Q: What does r2SCANh give for jamesonite (Pb$_4$FeSb$_6$S$_{14}$)?
A: The calculated energy gap is 1.63 eV.